{"formula": "W3Re", "sg": "P2/m", "xc": "revPBE", "DOS near E_F (about ±0.4 eV) [states/eV per atom]": 0.679}